{"compound": "gaseous WCl5(NHMe)", "system": "name: pentachloro(methylamido)tungsten", "method": "r2SCAN-D4//ωB97X-D3(BJ)", "remark": "not checked against measurements", "vertical ionization energy [eV]": 9.49, "vertical electron affinity [eV]": 3.14, "adiabatic electron affinity [eV]": 3.43, "anion vertical detachment energy [eV]": 3.51}
{"compound": "amorphous SiO2 with a methylated surface, used as a model of SiOCH, having 2.8 Si-CH3 and 1.4 OH per square nanometer", "system": "reaction O-H* + Si(nPr)Cl3 → O-Si(nPr)Cl2* + HCl (Si(nPr)Cl3 = trichloro(propyl)silane), 1.45 nm² periodic slab model", "method": "ωB97M-V//r2SCAN+rVV10", "remark": "not checked against measurements; one patch of a glass that a learned potential made; the slab may have a lower form", "reaction energy (from the separated reactants to the adsorbed products) [eV]": -0.97, "reaction energy (from the separated reactants to the separated products) [eV]": -0.66, "desorption energy of the gaseous product [eV]": 0.31}
{"compound": "breakdown of IrH(CO)4 already adsorbed on iridium (111) into IrH(CO)3* and CO*", "method": "harmonic transition-state theory on RPBE//rev-vdW-DF2", "remark": "it probably has a faster way to split; no saddle, as the path falls straight to the products; a reactant or product has no intact minimum", "log10 of the backward rate constant in s⁻¹ (300 °C, per site at unit coverages)": 0.7}
{"compound": "AlHBr(ads) → AlBr(ads) + H(ads) on the Mo(110) surface", "method": "harmonic transition-state theory on optB88-vdW//rev-vdW-DF2", "remark": "the same calculation in rev-vdW-DF2 missed its lab check on barriers; a bond is so stretched that an adsorbate may be little more than its pieces", "log10 of the forward rate constant in s⁻¹ (200 °C)": 12.0, "log10 of the forward rate constant in s⁻¹ (300 °C)": 12.3, "log10 of the forward rate constant in s⁻¹ (400 °C)": 12.4}